Simulation summary

Q: What does r²SCAN give for CaBi2O6 (space group P-31m)?
A: The theoretical density is 6.93 g cm⁻³ and the crystal binding energy relative to isolated atoms is 4.08 eV per atom.